Computed values

gas-phase dissociation HNEtMe⁺ → C2H5 + NHMe⁺ (rearranged), parent molecule: ethylmethylamine
functional: ωB97M-V//ωB97X-D3(BJ)
remark: not checked against measurements
ΔE_diss(0 K): 1.33 eV

the gas-phase dissociation GeClI3⁺ → GeI3 + Cl⁺
functional: ωB97M-V//ωB97X-D3(BJ)
remark: not checked against measurements
ΔE_diss(0 K): 7.14 eV

gas-phase dissociation AlH2(SMe)⁻ → AlH2⁻ + SMe
functional: ωB97M-V//ωB97X-D3(BJ)
remark: not checked against measurements
ΔE_diss(0 K): 3.11 eV

unimolecular decomposition of the isolated Fe(C4H6)(CO)2 cation to Fe(C4H6)(CO) + CO⁺, ligand: butadiene
functional: ωB97M-V//ωB97X-D3(BJ)
remark: not checked against measurements; a ground state's spin is unsure; spin-contaminated
ΔE_diss(0 K): 8.57 eV